Computed values

[r²SCAN+rVV10] (001)-oriented Al₂Nb₃C surface (space group P4₁32), 7.1 Å thick film: surface energy = 2.98 J/m2
[HISS] In3GaPAs3 (space group P3m1), (11-20) surface, 10.5 Å film (remark: doubtful: it includes the strain energy of another functional's geometry): surface energy = 0.57 J/m2
[HSE06 hybrid DFT] (101̄1)-oriented Pt₃Ca₄ surface (space group R3̄m), 8.3 Å thick film (remark: doubtful: it includes the strain energy of another functional's geometry): surface energy = 0.83 J/m2
[HSE06 hybrid DFT] (100)-oriented Co₄HfGe₆ surface (space group I4̄2m), 9.2 Å thick film (remark: doubtful: it includes the strain energy of another functional's geometry): surface energy = 1.78 J/m2
[DFT (PBEsol)] Co2Pt (space group I41/amd), (001) surface, 5.5 Å film: surface energy = 2.40 J/m2
[r²SCAN+SOC] (110)-oriented PdPtMo surface (space group Imm2), 11.2 Å thick film (remark: doubtful: it includes the strain energy of another functional's geometry): surface energy = 2.11 J/m2
[r2SCAN meta-GGA] GaI2 (space group C2), (100) surface, 16.5 Å film: surface energy = 0.06 J/m2
[SevenNet-l3i5 (machine-learned potential)] MgCo4Ge6 (space group I-42m), (001) surface, 8.6 Å film: surface energy = 0.88 J/m2
[r2SCAN meta-GGA] Ta2MnFe (space group P4/mmm), (110) surface, 4.3 Å film: surface energy = 2.68 J/m2
[HSE06 hybrid DFT] (101̄0)-oriented Rh₃ZrY₂ surface (space group P3̄m1), 16.3 Å thick film (remark: doubtful: it includes the strain energy of another functional's geometry): surface energy = 1.30 J/m2
[optPBE-vdW] (0001)-oriented AlGa₂Pd₂ surface (space group P3̄m1), 10.3 Å thick film (remark: doubtful: it includes the strain energy of another functional's geometry): surface energy = 1.17 J/m2
[DFT (PBEsol)] (010)-oriented In₂ZnAg₂S₅ surface (space group Cm), 6.0 Å thick film: surface energy = 0.54 J/m2
[DFT (PBEsol)] (100)-oriented ordered Ta₀.₈₇₅Nb₀.₁₂₅ surface (space group I4/mmm), 4.6 Å thick film: surface energy = 2.59 J/m2
[r2SCAN meta-GGA] (110)-oriented RhZr₃N surface (space group Cmcm), 9.4 Å thick film: surface energy = 2.07 J/m2
[r2SCAN meta-GGA] NbAu (space group P4/mmm), (110) surface, 6.0 Å film: surface energy = 1.92 J/m2
[PET-OMAD-S (machine-learned potential)] SrScCuTe3 (space group P21/m), (010) surface, 10.5 Å film: surface energy = 0.59 J/m2